{"formula": "Th₂Te₅", "sg": "Cmcm, no. 63", "xc": "r2SCAN+D4", "magnetization M [Bohr magnetons per atom]": 0.00}
{"formula": "Nb₆Zr", "sg": "R-3, no. 148", "xc": "r2SCAN", "magnetization M [Bohr magnetons per atom]": 0.00}